First-principles data

Zn₃SSeTe in #6, neutral Se monovacancy (site 1 of 2), vs. pure elements, 24 atoms/cell
functional: r2SCAN+rVV10+SOC
energy of formation: 3.69 eV

Ga₄ZnAs₄S in #160, (112̄0) face, d_slab = 4.0 Å
functional: HSE06
electron affinity: 3.38 eV